Computed values

LuRhIn (space group Pnma, no. 62) by r²SCAN → plasma frequency 3.82 eV, rms Fermi velocity 5.12 ×10⁵ m/s, resistivity times mean free path 17.9 ×10⁻¹⁶ Ω m², lowest plasma frequency 2.56 eV, highest plasma frequency 4.83 eV, resistivity times mean free path along best axis 10.9 ×10⁻¹⁶ Ω m²
SrLa₄Se₅ (space group C2/m, no. 12) by r²SCAN+rVV10 → plasma frequency 3.61 eV, rms Fermi velocity 5.34 ×10⁵ m/s, resistivity times mean free path 21.0 ×10⁻¹⁶ Ω m², lowest plasma frequency 2.89 eV, highest plasma frequency 4.18 eV, resistivity times mean free path along best axis 17.0 ×10⁻¹⁶ Ω m²